{"formula": "TlTa(BO3)2", "sg": "R-3", "xc": "GGA-PBEsol", "calculated bandgap energy [eV]": 3.02}
{"formula": "Mg2Cu2Se3", "sg": "R-3m, rhombohedral", "xc": "HSE06+D3", "atomic volume [Å^3/atom]": 17.6}